Calculated properties

rev-vdW-DF2 predicts that an ordered monolayer of the carboxylic acid C11H5F17O2 (R-COOH → RCOO* + ½ H2, R = 1H,1H,2H,2H-perfluorodecyl) on bare Cu(111) surface (coverage 3.04 molecules nm⁻², 1 per surface cell) has a number of gauche defects in the tails of 0 per cell, a number of adsorbate–surface bonds averaged over the molecules of 2 per molecule and an average O(molecule)–Cu(surface) bond distance of 2.00 Å.

rev-vdW-DF2 predicts that an ordered monolayer of the thiol C18H38S (R-SH → RS* + H*, R = octadecyl, H* on a surface anion) on bare m-ZrO$_2$($\bar{1}$11) surface (coverage 4.51 molecules nm⁻², 2 per surface cell) (remark: protons moved, so the layer isn't quite the equation's product) has a number of gauche defects in the tails of 0 per cell, a number of adsorbate–surface bonds averaged over the molecules of 1 per molecule and an average S(molecule)–Zr(surface) bond distance of 2.78 Å.